Calculated properties

monoclinic Pb₄HgSe₅ (C2/m, monoclinic)
functional: r2SCAN
average volume per atom: 28.4 Å³ per atom

MgYCu (C2/m)
functional: r2SCAN
density of electronic states g(E) within roughly 0.4 eV on either side of the Fermi level: 0.680 states/eV per atom

monoclinic Bi₃SbSTe₅ (Cm, monoclinic), neutral Bi-on-Te antisite defect (site 2 of 5), 30-atom cell, from the pure elements
functional: SevenNet-l3i5+D3(BJ) (machine-learned potential)
ΔE_f: 0.83 eV

orthorhombic Pb₂CdS₃ (Imm2, orthorhombic), (1 0 0) surface, 8.4 Å film
functional: LDA
remark: doubtful: it includes the strain energy of another functional's geometry
E_surf: 0.48 J/m²

rhombohedral BeZn₄S₅ (R3m, rhombohedral), (11-20) surface, 5.6 Å film
functional: HISS
calculated min. direct gap: 4.186 eV

monoclinic CaGa₄O₇ (C2/c, monoclinic), Ti-for-Ga substitution (site 2 of 2), 1 in 8
functional: r2SCAN
lattice parameter a: 13.18 Å
length of lattice vector b: 9.138 Å
c-axis lattice parameter: 5.671 Å
average bond length at the dopant site (4 nearest neighbors): 1.906 Å
per-atom volume change ΔV/V_0: 1.538 %

monoclinic W₂Mo₂SeTe₇ (Cm, monoclinic)
functional: SCAN+rVV10
calculated band gap: 0.88 eV

orthorhombic MoSeTe (Pnnm, orthorhombic), sheet, 1 layer
functional: HSE06+BSE
E_b^exc of the direct-exciton ground state: 0.446 eV
photon energy of the first optically allowed exciton resonance: 1.391 eV

monoclinic AuPS₂ (Pm, monoclinic), sheet, 2 layers
functional: HSEsol
remark: doubtful
electron affinity (EA): 3.75 eV

monoclinic Zr₂CoS₄ (Cm, monoclinic), (0 1 0) surface, 8.9 Å film
functional: PBEsol
density of electronic states g(E) within roughly 0.2 eV on either side of the Fermi level: 0.397 states/eV per atom
spin polarization near the Fermi level: -64.66 %
largest single-site spin moment (m_max): 1.407 μ_B

triclinic NiV₂S₄ (P-1, triclinic), Cd-for-vanadium substitution, 1 in 10
functional: r2SCAN
density of electronic states g(E) within roughly 0.4 eV on either side of the Fermi level: 0.660 states/eV per atom

monoclinic ScAl₃Ir₂CoNi (Cm, monoclinic)
functional: r2SCAN
density of electronic states g(E) within roughly 0.4 eV on either side of the Fermi level: 0.390 states/eV per atom
E_mix (ref. Sc₄Ir₂CoNi and Al₄Ir₂CoNi, both R-3m): 7.062 meV/atom

monoclinic LiAuS₂ (C2/m, monoclinic), (0 1 0) surface, 12.4 Å film
functional: r2SCAN
E_surf: 1.00 J/m²

tetragonal YCoSb₂ (P4/nmm, tetragonal), (1 0 1) surface, 7.8 Å film
functional: PBEsol
electron work function: 4.33 eV

orthorhombic Sc₆Ru₅Ge (Immm, orthorhombic), neutral Ge-on-Ru antisite defect (site 3 of 3), 24-atom cell, from the pure elements
functional: PBEsol
ΔE_f: -0.90 eV

rhombohedral CdCN₂ (R-3m, rhombohedral), Cr-for-Cd substitution, 1 in 8
functional: r2SCAN
net spin magnetic moment per cell: 4 μ_B
largest single-site spin moment (m_max): 3.404 μ_B